With DFT (PBE), we obtain for ordered InGa0.5Al0.5O3 (R3, #146) a mean electron mass of 0.22 m_e.

With DFT (r2SCAN), we obtain for beta-K2CO3 (+1.5% uniaxial strain parallel to [010]) a mean electron mass of 0.59 m_e.

Calculations on GaAl2P2As (Imm2, #44) with DFT (PBEsol) (remark: doubtful) yield a mean electron mass of 0.33 m_e.

With DFT (PBEsol), we obtain for Hf2Zr3O10 (R-3m) (at 6 GPa) a mean electron mass of 0.82 m_e.